OFR2 run on tetragonal Ca2Ag3AlSn4 [P-4m2] finished: electronic DOS in a window of about ±0.4 eV centered on the Fermi energy = 0.224 states/eV per atom